Simulation summary

[WC] Pt2Ni2GeSi3 (Pm), +0.75% uniaxial strain along [100]: density of states within about 0.2 eV of the Fermi level = 0.260 states/eV per atom
[DFT-LDA] tetragonal W2Si3C5 (I-4m2) (remark: doubtful: the average over energy may be far from the value at the Fermi level itself, and can even change the other way): density of states within about 0.2 eV of the Fermi level = 0.331 states/eV per atom
[BLYP] tetragonal Li4Na2HgPb (P4/mmm), (001)-plane biaxial strain: -0.8%: density of states within about 0.2 eV of the Fermi level = 0.453 states/eV per atom, energy relative to the unstrained cell = 0.358 meV/atom, mean in-plane stress, positive in tension = -0.272 GPa
[rSCAN] ZnAl2CGe (P3m1), at 16 GPa: density of states within about 0.2 eV of the Fermi level = 0.298 states/eV per atom
[AM05] tetragonal ZrTi3NbN5 (I4mm): density of states within about 0.2 eV of the Fermi level = 0.407 states/eV per atom
[GGA-PBEsol] AlB2-type NbB2, (0001)-plane biaxial strain: +2.4%: density of states within about 0.2 eV of the Fermi level = 0.308 states/eV per atom, mean Fermi velocity = 8.483 10⁵ m/s, energy relative to the unstrained cell = 18.40 meV/atom, mean in-plane stress, positive in tension = 13.49 GPa
[revPBE] Li2IrOsO6 (R-3), -3% biaxial strain in the (0001) plane: density of states within about 0.2 eV of the Fermi level = 0.445 states/eV per atom
[r²SCAN+rVV10] monoclinic HfPdSe4 (P2/m): density of states within about 0.2 eV of the Fermi level = 0.187 states/eV per atom
[GGA-PBE] tetragonal Tc2Al (I4/mmm): density of states within about 0.2 eV of the Fermi level = 0.536 states/eV per atom, mean Fermi velocity = 4.450 10⁵ m/s
[PBE+rVV10L] orthorhombic HfWSi4 (Amm2): density of states within about 0.2 eV of the Fermi level = 0.456 states/eV per atom
[GGA-PBEsol] tetragonal LaCoPdSi2 (I-4m2): density of states within about 0.2 eV of the Fermi level = 0.604 states/eV per atom, spin polarisation near the Fermi level = -2.68 %, largest spin moment on one atom = 0.946 μB
[DFT-LDA] cubic PtSi (Pm-3m), under 12 GPa: density of states within about 0.2 eV of the Fermi level = 0.296 states/eV per atom, mean Fermi velocity = 11.03 10⁵ m/s, enthalpy relative to the Pnma structure = 371.1 meV/atom
[revPBE] BaPb (Cmcm): density of states within about 0.2 eV of the Fermi level = 0.363 states/eV per atom, mean Fermi velocity = 4.759 10⁵ m/s
[GGA-PBE] tetragonal Co2PdPtCu4 (P4mm), under 15 GPa: density of states within about 0.2 eV of the Fermi level = 0.683 states/eV per atom, spin polarisation near the Fermi level = -47.30 %, largest spin moment on one atom = 1.677 μB
[r²SCAN] purple plague (AuAl2) (Fm-3m): density of states within about 0.2 eV of the Fermi level = 0.290 states/eV per atom, mean Fermi velocity = 11.28 10⁵ m/s, shear modulus (Hill average) = 45.60 GPa, Young's modulus (Hill average) = 121.3 GPa, elastic constant C11 = 161.8 GPa, elastic constant C12 = 97.90 GPa
[WC] AlB2-type VB2 (P6/mmm): density of states within about 0.2 eV of the Fermi level = 0.411 states/eV per atom, mean Fermi velocity = 4.833 10⁵ m/s